{"compound": "Cu5YLa4(110) slab", "space_group": "No. 123", "system": "film 5.0 angstroms in thickness", "method": "BLYP", "vacuum work function [eV]": 1.5}
{"compound": "Pt2LaSrAs2(11-20) slab", "space_group": "No. 164", "system": "film 8.6 angstroms in thickness", "method": "HSE06", "vacuum work function [eV]": 4.1}
{"compound": "InIrO4(001) slab", "space_group": "No. 13", "system": "film 10.6 angstroms in thickness", "method": "PBEsol", "vacuum work function [eV]": 5.8}
{"compound": "InRu2Ta(110) slab", "space_group": "No. 123", "system": "film 6.7 angstroms in thickness", "method": "HLE16", "vacuum work function [eV]": 4.9}
{"compound": "Co5FeZr6(010) slab", "space_group": "No. 65", "system": "film 6.7 angstroms in thickness", "method": "HSE06", "remark": "doubtful", "vacuum work function [eV]": 3.9}
{"compound": "SnAgSc(10-10) slab", "space_group": "No. 186", "system": "film 15.8 angstroms in thickness", "method": "r2SCAN", "vacuum work function [eV]": 4.6}
{"compound": "CuRbTe3(001) slab", "space_group": "No. 15", "system": "film 11.5 angstroms in thickness", "method": "vdW-DF3-opt2", "vacuum work function [eV]": 4.9}
{"compound": "TiHfB4(100) slab", "space_group": "No. 119", "system": "film 6.4 angstroms in thickness", "method": "r2SCAN", "vacuum work function [eV]": 4.6}
{"compound": "WTi2VC4", "system": "(11-20) film, about 8 Å thick, with Nb for the outermost Ti", "method": "SOGGA", "vacuum work function [eV]": 4.2}
{"compound": "Al4Ni2Ru3Nb(010) slab", "space_group": "No. 38", "system": "film 4.2 angstroms in thickness", "method": "HISS", "vacuum work function [eV]": 4.8}
{"compound": "In3RhCa3Ge2", "system": "(10-10) film, film thickness ~13 Å, plane indexed on the ordered lattice, Sr replacing the outermost Ca atoms", "method": "r2SCAN", "vacuum work function [eV]": 2.7}
{"compound": "Ni5Pd7", "system": "(100) film, around 11 angstroms thick, outermost nickel swapped out for gold", "method": "PBEsol", "vacuum work function [eV]": 5.2}